Computed values

Crystal, Case, Functional, Remark, Result
OH-terminated amorphous HfO2 (6.7 OH nm⁻²), "surface O atom (bonded to 2 Hf, and to S of the adsorbate; accepting an H bond from O; 2.1 Å below the adsorbate-free surface's top heavy atom) beside adsorbed atomic S, surface coverage 0.84 nm⁻²", r2SCAN ΔSCF on r2SCAN+rVV10 geometries, "its lab check passed, but had no case like this; one small patch, and a learned potential made the glass; a bond of the surface opens", "core-level O 1s binding energy (from the vacuum level of the adsorbate-free surface, calibrated to one measured line) 536.07 eV; core-level O 1s binding-energy shift (relative to the substrate's own line) 1.72 eV; initial-state part of the O 1s shift (relative to the substrate's own line) 1.51 eV; final-state (screening) part of the O 1s shift (relative to the substrate's own line) 0.21 eV"
"hydroxylated α-Al2O3(0001), with 5.1 terminal OH and 5.1 bridging OH per nm²", "surface O atom (bonded to 2 H; accepting an H bond from O, donating an H bond to F, donating an H bond to O; 0.2 Å above the adsorbate-free surface's top heavy atom) beside reacted HF (split into F (on Al) and H2O (with OH from the slab, with no bond to the surface)), coverage 0.73 per nm²", PBEsol ΔSCF on r2SCAN+rVV10 geometries, "its lab check passed, but had no case like this; other products may be lower", "core-level O 1s binding energy (from the vacuum level of the adsorbate-free surface, calibrated to one measured line) 538.46 eV; core-level O 1s binding-energy shift (relative to the substrate's own line) 1.95 eV"